Q: What does r²SCAN give for the (102) surface of Li3Zn4AsS8 in P-4?
A: The surface energy is 0.5 J/m2.